Computed values

CaO$_{4}$Br$_{2}$ (#68) / BLYP+D3(BJ) / volume: 15.8 Å³ per atom